DFT results

At the DFT (LDA) level, tetragonal CoO₄Pt [I4₁md] (moments aligned ferromagnetically) shows a calculated VBM–CBM gap of 0.00 eV.
At the DFT-r2SCAN level, tetragonal O₆PtSr₂Ti [P4/mbm] shows a calculated VBM–CBM gap of 0.87 eV.